Nb2RuCu in P4/mmm was studied in PET-OMat-S (machine-learned potential) (remark: without LO-TO splitting), where its highest optical phonon frequency at Γ equals 258 cm-1. CsKH2I4 in I422 was studied in LDA (remark: without LO-TO splitting), where its highest optical phonon frequency at Γ equals 1021 cm-1. Rb2ZrCl2Br4 in C2/m was studied in PBEsol (remark: without LO-TO splitting), where its highest optical phonon frequency at Γ equals 305 cm-1. Within MACE-MPA-0 (machine-learned potential), SrPt2Hg3 in P6/mmm (remark: without LO-TO splitting) is found to have a highest optical phonon frequency at Γ of 146 cm-1. Within rVV10, nickel selenide in R-3m (remark: without LO-TO splitting) is found to have a highest optical phonon frequency at Γ of 247 cm-1. fluorine in I4/m (at 0.5 GPa) was studied in r2SCAN+D3(BJ) (remark: without LO-TO splitting), where its highest optical phonon frequency at Γ equals 1030 cm-1. PtAlF6 in C2/m (on the lattice of PtInF6) was studied in rVV10 (remark: without LO-TO splitting), where its highest optical phonon frequency at Γ equals 645 cm-1. Within PBEsol, MgCoGe in P4/nmm (-0.75% biaxial strain in the (001) plane) (remark: without LO-TO splitting) is found to have a highest optical phonon frequency at Γ of 307 cm-1. CoAgSn4 in P4/mmm was studied in r2SCAN (remark: without LO-TO splitting), where its highest optical phonon frequency at Γ equals 171 cm-1. Within PBEsol, TaNbCo2Si2 in P-4m2 (+0.75% biaxial strain in the (001) plane) (remark: without LO-TO splitting) is found to have a highest optical phonon frequency at Γ of 382 cm-1. Within HSE06, Rh4Ni in Immm (remark: without LO-TO splitting) is found to have a highest optical phonon frequency at Γ of 237 cm-1. MgGa2Se3Te in P1 (-0.75% uniaxial strain along [010]) was studied in r2SCAN (remark: without LO-TO splitting), where its highest optical phonon frequency at Γ equals 280 cm-1. Within r2SCAN, D022 MoNi3 in I4/mmm (remark: without LO-TO splitting) is found to have a highest optical phonon frequency at Γ of 262 cm-1. MgCd2S2Te in P3m1 (+1.5% biaxial strain in the (0001) plane) was studied in PBEsol (remark: without LO-TO splitting), where its highest optical phonon frequency at Γ equals 292 cm-1. Within optPBE-vdW, SnTe in R-3m (+1.5% biaxial strain in the (0001) plane) (remark: without LO-TO splitting) is found to have a highest optical phonon frequency at Γ of 155 cm-1. Within PET-MAD-S 1.6 (machine-learned potential), MgAgGaSe3 in Cm (remark: without LO-TO splitting) is found to have a highest optical phonon frequency at Γ of 303 cm-1.